First-principles data

hexagonal LiPrGe in P6̄2m, mobile holes (h⁺) by r2SCAN + spin-orbit coupling (remark: The undoped crystal's own electrons and holes change the coefficient by 10 μV/K or more up to 10²⁰ per cm³ at 300 K, up to 10²⁰ at 600 K and up to 10²¹ at 900 K, and the second set's often at heavier doping and lower temperature too. Those values, of which some even have their sign reversed, hang on the overlap, and on giving electrons and holes the same relaxation time. r2SCAN can close a real gap. In the DFT code and without spin-orbit coupling, HSE06 gives these bands no gap) → Seebeck coefficient at 600 K (doping 1e+18 per cm³) -38 μV/K, Seebeck coefficient at 600 K (doping 1e+19 per cm³) -28 μV/K, Seebeck coefficient at 600 K (doping 1e+20 per cm³) 69 μV/K, Seebeck coefficient at 600 K (doping 1e+21 per cm³) 101 μV/K
orthorhombic SrO₃ in Aea2 by r2SCAN meta-GGA → rms displacement at 298 K (Sr, a) 0.123 Å, rms displacement at 298 K (Sr, b) 0.107 Å, rms displacement at 298 K (Sr, c) 0.104 Å, rms displacement at 298 K (O, a) 0.139 Å, rms displacement at 298 K (O, b) 0.125 Å, rms displacement at 298 K (O, c) 0.121 Å